Computed values

When a substrate-free Hf0.5Zr0.5O2 film with a thickness of 12 cation layers, cut parallel to the (101) plane of the polar Pca21 crystal (c-axis polarization, alternating hafnium and zirconium planes, uptake of 3 H2O per face, negative face gaining 1 H⁺ from the positive face, both per 37 Å² cell) is calculated with r2SCAN+rVV10 (remark: the same calculation in HSE06 missed its lab check; some molecules are loosely bound and turn easily; sensitive to the arrangement of H; the k-mesh can miss a band edge), the ionisation potential from the bulk valence band maximum at the positively polarised face is 5.62 eV and the ionisation energy from the bulk band edge (polarisation's negative face) is 5.79 eV.
When an m-ZrO2 (-101) slab in vacuum (P21/c, 8 cation layers) (exchange of one O for 2 F on both faces, 2 per face per 35 Å² cell) is calculated with one-shot HSE06 on r2SCAN+rVV10 orbitals and geometries (remark: this method missed its lab check; the k-mesh can miss a band edge), the ionisation energy from the bulk band edge (mean of both faces) is 9.29 eV.
When a free-standing (011) film of 8 cation layers cut from polar orthorhombic (Pca21) HfO2 (polar axis c, bare, faces named by its polarization as cut) is calculated with one-shot HSE06 on r2SCAN+rVV10 orbitals and geometries (remark: not checked against measurements; the film left that phase as it relaxed, and what it became depends on the search; the k-mesh can miss a band edge), the ionization potential (IP) on the positive-polarization side is 6.91 eV, the ionization energy of the negative polar surface is 6.91 eV, the electron affinity χ of the positively poled surface is 1.32 eV, the EA (negative polar face) is 1.32 eV and the calculated electronic band gap (counting any surface states) is 5.59 eV.